First-principles data

[hybrid DFT (HSE06)] ordered Sc0.875Ga0.125N (space group #139): ΔH_f = -1.82 eV atom⁻¹
[hybrid DFT (HSE06)] MgNOY (space group #26): computed smallest valence-to-conduction band gap at the same k-point = 2.608 eV, isotropic shear modulus μ (Hill approximation) = 46.49 GPa, isotropic Young's modulus in the Voigt–Reuss–Hill (VRH) scheme = 123.9 GPa, Poisson's ratio (Voigt–Reuss–Hill average) = 0.333, polycrystalline longitudinal sound velocity = 6.685 km s⁻¹, transverse elastic wave velocity in the polycrystal = 3.347 km s⁻¹